Compound	Symmetry	System	Theory	Result
Ca3Ga2O6	I4/mmm, no. 139	uniaxial [100] strain of +2%, laterally clamped	r²SCAN	mean NN distance 2.015 angstrom; smallest first-neighbour distance of oxygen 1.858 angstrom; maximum distance from O to its first-shell neighbors 1.958 angstrom
antifluorite magnesium germanide	-	same cell size and shape as Mg2Si	r²SCAN	mean NN distance 2.740 angstrom; average of the 8 shortest interatomic distances from the Ge site 2.740 angstrom
Ag2Se3Si	Cc, no. 9	same cell size and shape as Ag2SiS3	HSE06	mean NN distance 2.314 angstrom; average distance from the Se site to the atoms in its nearest-neighbour shell 2.359 angstrom
Cl6Li2Re	P-31m, no. 162	same cell size and shape as Li2ReBr6	r2SCAN+rVV10	mean NN distance 2.438 angstrom; average of the 3 shortest interatomic distances from the Cl site 2.556 angstrom
N3Ni4	I4/mmm, no. 139	same cell size and shape as Mn4N3	GGA-PBEsol	mean NN distance 1.966 angstrom; average distance from the Ni site to the atoms in its nearest-neighbour shell 1.985 angstrom
Ga2GeIn2O8	C2/m, no. 12	ε_biax = -3% in the (001) plane, all other strains zero	r²SCAN	mean NN distance 1.857 angstrom; smallest first-neighbour distance of gallium 1.822 angstrom; maximum distance from Ga to its first-shell neighbors 1.855 angstrom
TaPt3	Pmmn	on the lattice of TaAu3	GGA-PBEsol	mean NN distance 2.790 angstrom; average of the 12 shortest interatomic distances from the Pt site 2.885 angstrom
Au3In4Sn	P4mm	on the lattice of Cu3In4Sn	r²SCAN	mean NN distance 2.932 angstrom; average distance from the Au site to the atoms in its nearest-neighbour shell 3.013 angstrom
C4Fe8Ga	I4/m, no. 87	same cell size and shape as Fe8GaN4	GGA-PBEsol	mean NN distance 1.922 angstrom; average of the 6 shortest interatomic distances from the C site 1.893 angstrom
BaIrO6Si	P312, no. 149	under +4.5% shear between [0001] and [11-20]	r²SCAN	mean NN distance 1.902 angstrom; smallest first-neighbour distance of barium 2.627 angstrom; maximum distance from Ba to its first-shell neighbors 2.756 angstrom
PbS3Sn2	I4/mmm, no. 139	same cell size and shape as Sn2HgS3	rVV10	mean NN distance 2.871 angstrom; average of the 6 shortest interatomic distances from the Pb site 2.916 angstrom
FeSnPb	Ima2	on the lattice of RuSnPb	GGA-PBEsol	mean NN distance 2.791 angstrom; average of the 10 shortest interatomic distances from the Fe site 2.832 angstrom
B2CaF8	P-3m1, no. 164	ε_biax = +1.6% in the (0001) plane, all other strains zero	rev-vdW-DF2	mean NN distance 1.489 angstrom; smallest first-neighbour distance of boron 1.374 angstrom; maximum distance from B to its first-shell neighbors 1.433 angstrom
Hf3InO	Cmcm, no. 63	ε_biax = +3% in the (001) plane, all other strains zero	r²SCAN	mean NN distance 2.421 angstrom; smallest first-neighbour distance of indium 2.983 angstrom; maximum distance from In to its first-shell neighbors 3.361 angstrom
Al2O6Te	P-31m, no. 162	ε_biax = +3% in the (11-20) plane, all other strains zero	HSE06	mean NN distance 1.912 angstrom; smallest first-neighbour distance of aluminum 1.903 angstrom; maximum distance from Al to its first-shell neighbors 1.943 angstrom
Cd2SnPbP3As	P1	on the lattice of Cd2SnPbP3Sb	r²SCAN	mean NN distance 2.604 angstrom; average of the 4 shortest interatomic distances from the As site 2.704 angstrom